| Formula | Space group | Case | Theory | Energy relative to the P-3m1 order with 33% unlike pairs [meV/atom] |
|---|---|---|---|---|
| Sc$_{3}$C$_{2}$F | P$\bar{3}$m1 | P3m1-type order, 33% pairs of dissimilar atoms | r²SCAN | -0.003 |